First-principles data

* β-silicon nitride, point defect O_N, N site type: 3 × Si at mean 1.74 Å, spin polarization 1 μB at q = -2 and 0 μB at q = -3, metastable minimum used for q = -2: r2SCAN meta-GGA (remark: it has rearranged away from the named sites; one charge is never the lowest (negative U); from an extrapolated curve; such barriers missed their lab check, and real ones can be far lower) classical hole trapping barrier from configuration-coordinate potential energy curves, defect charge -3 before capture 1.82 eV
* IGZO (P2/m), point defect Ga_i, ordered-cation model, N↑ − N↓ equivalent to 0 μB at q = +3 and 1 μB at q = +2, q = +3 not in its lowest-energy configuration but a metastable one: DD-r2SCAN (remark: the same atoms are lower as another defect; one charge is never the lowest (negative U); from an extrapolated curve; such barriers missed their lab check, and real ones can be far lower) classical activation energy for electron capture at charge +3, from the CC diagram 0.01 eV, Marcus barrier for electron capture in charge state +3 0.01 eV, ΔEb for h⁺ capture (Marcus), initial charge state +2 1.03 eV
* 4H-silicon carbide (P63mc), point defect Si_i, total spin moment of 0 μB in the +4 charge state and 1 μB in the +3 charge state, with a metastable structure in the +3 charge state: HSE06 hybrid DFT (remark: one charge is never the lowest (negative U); an unsure charge correction; from an extrapolated curve; such barriers missed their lab check, and real ones can be far lower) classical activation energy for electron capture at charge +4, from the CC diagram 1.44 eV, Marcus barrier for electron capture in charge state +4 1.13 eV, ΔEb for h⁺ capture (Marcus), initial charge state +3 2.29 eV
* c-silicon, point defect Y_i, N↑ − N↓ equivalent to 1 μB at q = +2 and 2 μB at q = +1: HSE06 hybrid DFT (remark: the spin is unsure; from an extrapolated curve; such barriers missed their lab check, and real ones can be far lower) classical activation energy for electron capture at charge +2, from the CC diagram 1.12 eV, classical hole trapping barrier from configuration-coordinate potential energy curves, defect charge +1 before capture 1.38 eV
* wurtzite zinc oxide (P63mc), point defect N_O, N↑ − N↓ equivalent to 1 μB at q = 0 and 0 μB at q = -1: HSE06 hybrid DFT (remark: this level is far from its measurements; such barriers missed their lab check, and real ones can be far lower) classical activation energy for electron capture at charge 0, from the CC diagram 0.05 eV, Marcus barrier for electron capture in charge state 0 0.07 eV, ΔEb for h⁺ capture (Marcus), initial charge state -1 0.17 eV
* wurtzite GaN (P63mc), interstitial Mo, net spin 2 μB at charge +4 and 3 μB at charge +3, in a metastable form at charge +4: HSE06 hybrid DFT (remark: from an extrapolated curve; such barriers missed their lab check, and real ones can be far lower) classical activation energy for electron capture at charge +4, from the CC diagram 1.14 eV
* diamond-cubic germanium, vanadium interstitial defect, N↑ − N↓ equivalent to 3 μB at q = +2 and 4 μB at q = +1: HISS (remark: such barriers missed their lab check, and real ones can be far lower) classical hole trapping barrier from configuration-coordinate potential energy curves, defect charge +1 before capture 2.42 eV
* zinc-blende SiGe (F-43m), point defect Rh_Si, ordered compound, not a random alloy, M_tot(q = +1) = 0 μB, M_tot(q = 0) = 1 μB: r2SCAN meta-GGA (remark: the same atoms are lower as another defect; the carrier changes its orbital on the way; from an extrapolated curve; such barriers missed their lab check, and real ones can be far lower) classical activation energy for electron capture at charge +1, from the CC diagram 0.23 eV, classical hole trapping barrier from configuration-coordinate potential energy curves, defect charge 0 before capture 0.13 eV
* monoclinic hafnia, point defect Rh_Hf, N↑ − N↓ equivalent to 2 μB at q = +1 and 1 μB at q = 0: r2SCAN meta-GGA (remark: the spin is unsure; the host also self-traps holes; such barriers missed their lab check, and real ones can be far lower) classical hole trapping barrier from configuration-coordinate potential energy curves, defect charge 0 before capture 0.00 eV, ΔEb for h⁺ capture (Marcus), initial charge state 0 0.00 eV
* quartz (silica) (P3221), point defect Li_i, N↑ − N↓ equivalent to 1 μB at q = 0 and 0 μB at q = -1: HSE06 hybrid DFT (remark: one charge is never the lowest (negative U); one vibration describes it poorly; such barriers missed their lab check, and real ones can be far lower) classical activation energy for electron capture at charge 0, from the CC diagram 0.40 eV, Marcus barrier for electron capture in charge state 0 0.04 eV, ΔEb for h⁺ capture (Marcus), initial charge state -1 1.46 eV
* bixbyite indium(III) oxide, point defect Be_In, indium site having 6 oxygen neighbours, mean distance 2.19 Å, excess of spin-up over spin-down worth 2 μB at charge +1 and 1 μB at charge 0: HSE06 hybrid DFT (remark: the same atoms are lower as another defect; the carrier changes its orbital on the way; from an extrapolated curve; such barriers missed their lab check, and real ones can be far lower) classical activation energy for electron capture at charge +1, from the CC diagram 0.07 eV, Marcus barrier for electron capture in charge state +1 0.12 eV
* HZO (Pc), point defect Pt_Hf, N↑ − N↓ equivalent to 1 μB at q = -5 and 0 μB at q = -6: HSE06 hybrid DFT (remark: it has rearranged away from the named sites; one charge is never the lowest (negative U); an unsure charge correction; such barriers missed their lab check, and real ones can be far lower) classical activation energy for electron capture at charge -5, from the CC diagram 0.03 eV, Marcus barrier for electron capture in charge state -5 0.04 eV
* monoclinic gallium(III) oxide, point defect Cr_Ga, gallium site having 4 oxygen neighbours, mean distance 1.84 Å, excess of spin-up over spin-down worth 0 μB at charge +3 and 1 μB at charge +2: r2SCAN meta-GGA (remark: a lower electronic state was found; one charge would lose its carrier to a band; the host also self-traps holes; such barriers missed their lab check, and real ones can be far lower) classical hole trapping barrier from configuration-coordinate potential energy curves, defect charge +2 before capture 0.27 eV, ΔEb for h⁺ capture (Marcus), initial charge state +2 0.26 eV
* monoclinic zirconium dioxide, point defect Hg_Zr, total spin moment of 1 μB in the +1 charge state and 0 μB in the 0 charge state, with a metastable structure in the +1 charge state: r2SCAN meta-GGA (remark: such barriers missed their lab check, and real ones can be far lower) classical activation energy for electron capture at charge +1, from the CC diagram 2.49 eV
* α-aluminum oxide (R-3c), point defect Rh_Al, N↑ − N↓ equivalent to 1 μB at q = -1 and 2 μB at q = -2: HSE06 hybrid DFT (remark: the carrier changes its orbital on the way; such barriers missed their lab check, and real ones can be far lower) classical activation energy for electron capture at charge -1, from the CC diagram 0.01 eV, Marcus barrier for electron capture in charge state -1 0.01 eV